DFT results

crystal; space group; system; experiment; functional; heat of formation [eV/atom]
silver gallium disulfide; R3̄m; -; AgGaS2 (I-42d): formation enthalpy = -302.8 kJ/mol (298 K, EMF); r2SCAN meta-GGA; -0.46
IrSbTe; Pmn2₁; NSP calculation; -; r2SCAN+rVV10; -0.47
Cr₂GeN; Cmcm; -; -; r2SCAN meta-GGA; -0.35
BaSrZrO4; C2/m; -; -; r2SCAN meta-GGA; -3.38
TiCu₃Si₃; Pmn2₁; -; -; r2SCAN meta-GGA; -0.05
Ca₂TiSe₄; P2/c; -; -; r2SCAN meta-GGA; -1.82
Nb3Mn; Pm-3n; -; -; r2SCAN meta-GGA; -0.01
AlBN₂; I4̄2d; -; -; r2SCAN meta-GGA; -1.23
MgMnScO₄; Cm; -; -; r2SCAN+U; -2.97
La₂Cr₂B₃; Pmma; -; -; r2SCAN meta-GGA; 0.06
In₂NbO₅; P6₃/mmc; -; -; r2SCAN meta-GGA; -1.98
GeSbSe; P3̄m1; -; -; r2SCAN+rVV10; -0.10
TaCoRu2; P4/mmm; -; -; r2SCAN meta-GGA; -0.14
CuSiO3; Pnma; -; -; r2SCAN+U+rVV10; -2.10
barium trisulfide; P4bm; -; -; HSEsol; -1.22
Sc₆Ni₈Ru₈Si₇; Fm3̄m; -; -; r2SCAN meta-GGA; -0.72